ZnGaInO<sub>4</sub> (space group No. 10), H<sub>i</sub>-F<sub>i</sub> associate, Ga and Zn ordered in rows, charge 0, atom: Ga with 5 O at 1.90 to 2.08 Å and 1 F at 1.93 Å, 1.9 Å from the defect by PBEsol ΔSCF on r2SCAN geometries (remark: such values missed their lab check, which had only other elements) -> E<sub>B</sub>(Ga 2p) − E<sub>B</sub>(Ga 2p, perfect crystal) -0.07 eV